* AgAuC2Ir2Y4 (I4/mmm, No. 139): HSE06 average volume per atom 19.3 Å³/atom
* hafnium diselenide (R-3m, No. 166), at a pressure of 2 GPa: PET-OMAD-S+D3(BJ) (machine-learned potential) average volume per atom 22.1 Å³/atom
* HfYZr2 (Cmmm, No. 65): PET-MAD-S 1.6 (machine-learned potential) average volume per atom 24.7 Å³/atom
* WIn2SbO8 (Cmmm): SevenNet-0 (machine-learned potential) average volume per atom 12.7 Å³/atom